the gas-phase dissociative electron attachment e⁻ + ZrCl3Br → ZrCl3⁻ + Br / r2SCAN-D4//ωB97X-D3(BJ) (remark: not checked against measurements; a ground state's spin is unsure) / thermochemical threshold at 0 K 3.01 eV
gas-phase dissociative electron attachment e⁻ + Ni(MeCp)(allyl) → Ni(MeCp) + allyl⁻ / ωB97M-V//ωB97X-D3(BJ) (remark: not checked against measurements) / thermochemical threshold at 0 K 2.42 eV